DFT results

## wurtzite MgSe(11-20), 10.5 Å slab
PW91 results
γ_surf: 0.5 J/m^2

## Ti3MoN2(0 1 0) [Imm2, #44], 4.1 Å slab
optB88-vdW results
DOS near EF (about ±0.2 eV): 0.998 states/eV per atom

## α-PbO2-type SnO2(1 0 0) [Pbcn, #60], 4.8 Å slab
PBE results
electron affinity: 6.5 eV
measured: SnO2 (P42/mnm): electron affinity 4.45 eV

## SiGe7 [Cmm2, #35], Mn substitutional on Ge (MnGe) (site 4 of 4), -1% (110) epitaxial strain, dopant fraction 1/28
PBEsol results
total spin moment ms of the cell: 3 μB
largest atomic spin magnetic moment: 2.948 μB